Computed values

Within ωB97X-D3(BJ), the activated complex through which VCl4 and SiH2Cl2 exchange ligands in the gas phase to form VHCl3 and SiHCl3 (reaction path with 2S+1 = 2) is found to have a magnitude of ν_imag of 84 cm⁻¹, a V–Si bond length (additional bond between the reactants) of 3.02 Å, a MBO of the extra V–Si bond between the two reactants of 0.22, a net Hirshfeld charge on the first reactant moiety of 0.05 e and a fragment spin population of reactant 1 of 1.01.
The B_Ga–V_N center in hexagonal GaN (net magnetization 0 μB (q = +3), 1 μB (q = +2)) was studied in HISS + one-dimensional multiphonon theory with HSE06 coupling (remark: one charge is never the lowest (negative U); from an extrapolated curve; other routes probably dominate; such values missed their lab check badly, and real capture can be far faster), where its electron capture cross-section σn at 300 K via direct multiphonon emission, defect charge q = +3 before capture equals 9.7e-20 cm².
aqueous [Mn(SO4)(H2O)5]⁺ (octahedral, quintet, ligand bound by 1 sulfuryl O; ligand, in any protonation state: sulfate) was studied in B3LYP-D4/C-PCM with no outer waters, where its highest normal-mode frequency (harmonic) equals 3822 cm⁻¹.
Within ωB97M-V//ωB97X-D3(BJ), gaseous Ru(SiHCl2)F4 (remark: a species has a lower, rearranged form) is found to have a ground-state multiplicity of 4.
single Pt atom on freestanding monolayer 1H-TaS2 with a V_Ta defect was studied in r2SCAN+rVV10 on rev-vdW-DF2 geometries (remark: not checked against measurements; a trap on the path costs more to leave; leaving the opening costs more; noisy, as this method makes the sheet falsely magnetic), where its through-sheet diffusion barrier from where the atom lands equals 0.09 eV.
Within RPBE//rev-vdW-DF2, CH2CH2I* on hfac-precovered Ir(111) (1.9 hfac/nm²) (1.61 nm² cell, hfac: hexafluoroacetylacetonate) (remark: the same calculation in rev-vdW-DF2 missed its lab check on clean surfaces) is found to have a formation energy w.r.t. CH4(g) + HI(g) + H2(g) of 2.39 eV.
Hf (space group P63/mmc) (in tension along [2-1-10], other stresses relaxed) was studied in DFT (PBEsol), where its Cauchy stress at 1% tensile strain equals 1.46 GPa, its Cauchy stress at 2.5% tensile strain equals 3.33 GPa, its Cauchy stress at 3.8% tensile strain equals 4.57 GPa, its Cauchy stress at 4.4% tensile strain equals 4.99 GPa, its Cauchy stress at 5% tensile strain equals 5.30 GPa and its Cauchy stress at 6% tensile strain equals 5.34 GPa.
The reaction SiH3CH3(g) → SiH3* + CH3* (dissociative adsorption) at two top atoms that face each other across a trough (bare Si and bare Si) on otherwise H-saturated Si(110) (1.25 nm² slab cell) was studied in transition-state theory on rev-vdW-DF2//r2SCAN+rVV10 (remark: r2SCAN+rVV10 missed its lab check on barriers), where its log₁₀ of the rate of crossing the barrier from the gas, per free site, in s⁻¹, at p = 1 Torr and T = 400 °C equals -0.6, its log₁₀ of the rate of crossing the barrier from the gas, per free site, in s⁻¹, at p = 1 Torr and T = 600 °C equals 0.0, its log₁₀ of the rate of crossing the barrier from the gas, per free site, in s⁻¹, at p = 1 Torr and T = 800 °C equals 0.5, its log₁₀ of the rate of crossing the barrier from the gas, per free site, in s⁻¹, at p = 1 Torr and T = 1000 °C equals 0.8, its common logarithm of the rate constant in s⁻¹ for the adsorbed reactant to cross the barrier at 400 °C equals 7.1 and its common logarithm of the rate constant in s⁻¹ for the adsorbed reactant to cross the barrier at 600 °C equals 7.9.
Within LAK on r2SCAN geometries, an In atom (bonded to 6 O; 2.63 Å from the defect) at interstitial H (charge -1; as a hydroxyl; nearest metals Ga at 2.3 Å, Ga at 2.5 Å, Ga at 2.6 Å, Zn at 2.6 Å and In at 2.6 Å) in amorphous multicomponent oxide with In, Ga and Zn cations in a mole ratio of 2:1:2 (remark: such values missed their lab check, which had only other elements; a learned potential made the glass; metals trap two of the electrons, and in HSE06 such forms are almost never as stable as charge +1; includes a lasting rearrangement of the glass) is found to have an indium-115 quadrupolar coupling C_Q of 202 MHz.
An Ag_Mg center in B1 MgO (net magnetization 1 μB (q = 0), 0 μB (q = -1)) was studied in r2SCAN meta-GGA (remark: such energies were too low in their lab check), where its vertical emission energy for radiative electron capture at charge state 0 equals 2.38 eV, its vertical photoionisation energy for electron release from charge state -1 equals 4.70 eV, its vertical emission energy for radiative hole capture at charge state -1 equals 0.99 eV and its E_opt (vertical), hole photoionization to the valence band from charge 0 equals 3.31 eV.
Within harmonic transition-state theory on RPBE//rev-vdW-DF2, the reaction SiH2I2* → SiH2I* + I* on Ni/Si-terminated NiSi(111) precovered with 1.9 dmap per nm² (1.54 nm² cell, dmap: 1-dimethylamino-2-propoxide) (remark: the layer has a lower arrangement that the search missed; the reactant is unbound in this method, so this means little) is found to have a log10(kf/s⁻¹) at 200 °C of 9.2, a log10(kf/s⁻¹) at 300 °C of 9.7 and a log10(kf/s⁻¹) at 400 °C of 10.1.
the gas-phase dissociation Sc(OAc)3⁺ (rearranged) → Sc(OAc)2⁺ + OAc was studied in ωB97M-V//ωB97X-D3(BJ) (remark: not checked against measurements), where its dissociation energy at 0 K equals 1.73 eV.
the protolysis transition state (VCl4 + (CH3)2NNH2 → V(CH3N(CH3)NH)Cl3 + HCl, gas phase) (reaction path with 2S+1 = 2) was studied in ωB97X-D3(BJ), where its magnitude of ν_imag equals 876 cm⁻¹, its net Hirshfeld charge on the first reactant moiety equals -0.41 e and its fragment spin population of reactant 1 equals 1.03.
Within PBEsol on HSE06 geometries, the Cl_C–Ga_Si center in 4H-SiC (space group P6_3mc) (4H polytype, charge -1, spin 1/2, on the hexagonal site of C and the hexagonal site of Si, about C1 symmetry, nucleus: Si with 4 C at 1.89 Å and 1 Si at 2.63 Å, 2.63 Å from the atom with the most spin) (remark: rough, as it's sensitive to the k-mesh; the isotropic part lacks core polarization) is found to have an isotropic hyperfine constant a(²⁹Si) of -21.3 MHz and an anisotropic ²⁹Si hyperfine constant b (A∥ = a + 2b) of -1.68 MHz.
the H-decorated V_Ga near the As-terminated interface of Al2O3 on In0.5Ga0.5As(001) (5.4 Å deep in In0.5Ga0.5As, interface 1, top As-terminated In0.5Ga0.5As(001)/Al2O3 interface) was studied in r2SCAN meta-GGA (remark: one site in one model; not checked against measurements), where its Eb(H) at constant q = -1 (vs. free H atom, Eb > 0 means bound) equals 2.84 eV and its Eb(H) at constant q = -2 (vs. free H atom, Eb > 0 means bound) equals 3.02 eV.
Within PBE0-D3(BJ)/SMD//B3LYP-D4, the aqueous etch step in which water, assisted by H3PO4, cleaves the Si-Si bond of the Si cluster model SiHF2-SiH3 (1 M etchant, 3 more waters treated explicitly, associative channel) (remark: this method missed its lab check) is found to have a maximum Gibbs energy rise from the reactants or any minimum to a later transition state at 25 °C of 96.3 kJ mol⁻¹ and a lg(k/s⁻¹) per bond from Eyring theory at 25 °C and c(etchant) = 1 mol/L of -4.1.
Within PBEsol ΔSCF on r2SCAN+rVV10 geometries, a C atom (in C5H5MgO3; bonded to H, O and 2 C; one of 2 alike) of the adsorbed product of the step O-Mg(C5H5)* + O3 → O-Mg(C5H5O3)* (earlier: MgCp2 binds at O-H and loses Cp as CpH) on OH-terminated α-cristobalite SiO2(101) bearing 4.9 single Si–OH groups per square nanometer (adsorbed at a surface density of 0.61 × 10¹⁴ per cm²) (remark: its lab check passed, but had no case like this; the product may have lower forms) is found to have a C 1s binding energy (referenced to the vacuum level of the adsorbate-free surface, calibrated to one measured line) of 291.39 eV.
An In atom (bonded to 6 O; 3.64 Å from the defect) at an O vacancy with one H 3.1 Å away (charge -1; as H on metal; the missing O was bonded to 1 In, 2 Ga and 1 Zn; the metals nearest to the vacant site are Zn at 1.6 Å, In at 2.0 Å, Ga at 2.3 Å, In at 3.2 Å and Ga at 3.4 Å) in low-density a-InGaZnO4 (ρ = 5.24 g/cm³) was studied in r2SCAN meta-GGA (remark: not checked against measurements; a learned potential made the glass; it may ionize in a larger cell; metals trap two of the electrons, and in HSE06 such forms are almost never as stable as charge +1; without the cell's charged background, about 0.2 eV higher per unit of positive charge; with the core hole its sign may differ), where its In 1s XPS binding energy shift (initial-state approximation) referenced to the mean of all In sites in the defect-free film equals -0.31 eV and its defect-induced initial-state shift in the In 1s binding energy of the same atom equals -0.36 eV.
Within PBEsol on HSE06 geometries, Cl on O's site next to interstitial O in monoclinic ZrO2 (space group P21/c) (charge -2, spin 1/2, on the O site with 3 Zr at a mean 2.09 Å, about C1 symmetry, nucleus: Zr with 7 O at 2.05 to 2.21 Å, 3.38 Å from the atom with the most spin) (remark: not checked against measurements) is found to have a ⁹¹Zr quadrupole coupling constant CQ of -28.3 MHz.
a substitutional tantalum impurity at the Σ5 (210)[001] symmetric tilt grain boundary in face-centered cubic copper (30-site bicrystal, 3.6 Å wide at its narrowest, GBs every 12 Å, one Ta atom per 0.14 nm² of GB, strained along the GB normal at 0 K with lateral lattice constants fixed, ε = 0 at the pristine bicrystal length, positive = tensile) was studied in DFT (PBEsol), where its axial stress at an applied strain of 18% equals 20.6 GPa, its axial stress at an applied strain of 21% equals 21.7 GPa, its axial stress at an applied strain of 24% equals 22.3 GPa, its axial stress at an applied strain of 27% equals 22.7 GPa and its axial stress at an applied strain of 30% equals 23.0 GPa.
antipolar HfO2 (Pbca, No. 61) with 3.12% N occupancy of the anion positions and 1.56% of the O positions unoccupied to compensate (coherent with the polar phase's (001) plane at 0% biaxial strain, in its own energetically preferred orientation, Hf32O61N2 simulation cell) was studied in r2SCAN+rVV10, where its volume/cation equals 33.17 Å³ and its average in-plane normal stress, (σ1 + σ2)/2, tension positive equals 1.6 GPa.
Within ωB97X-D3(BJ), the gas-phase reaction PtH(CH3)(COD) + AlH3 → PtH2(COD) + AlH2(CH3) (cod: 1,5-cyclooctadiene) is found to have a R_Pt–C (reacting bond in reactant 1) of 2.06 Å, a BO_Mayer(Pt–C) of the reacting bond in reactant 1 of 0.91, an atomic charge of Pt in the first reactant from Hirshfeld population analysis of 0.27 e, a length of the reacting Al–H bond in the second reactant of 1.59 Å, a second-reactant Mayer bond order for the Al–H bond that undergoes reaction of 0.95 and an aluminum partial charge in reactant 2 (Hirshfeld scheme) of 0.49 e.
the gas-phase ligand exchange Rh(C2H4)2(acac) + Si2H6 → RhH(C2H4)2 + CH3C(O)CHC(CH3)OSiH2SiH3 (acac: acetylacetonate) was studied in ωB97X-D3(BJ), where its Rh–H internuclear separation for the new bond in the first-listed product equals 1.50 Å, its Rh-H Mayer BO (bond formed, product 1) equals 0.97, its q_Rh (Hirshfeld, product 1) equals 0.31 e, its r_Si–O (new bond in product 2) equals 1.70 Å, its Mayer's bond order for the new silicon-oxygen bond in the second-listed product equals 1.09 and its q(Si) (Hirshfeld, reaction site, second product) equals 0.28 e.
Within harmonic free energies on RPBE//rev-vdW-DF2, NH3 on RuAl(110) with mixed Al/Ru termination (simulation cell of 1.01 nm² in the surface plane) (remark: not checked against measurements; rough, and ignores reactions) is found to have a steady coverage at thermodynamic equilibrium under 10 Pa NH3 at 200 °C of 0.0 per nm², a steady coverage at thermodynamic equilibrium under 10 Pa NH3 at 300 °C of 0.0 per nm² and a steady coverage at thermodynamic equilibrium under 10 Pa NH3 at 400 °C of 0.0 per nm².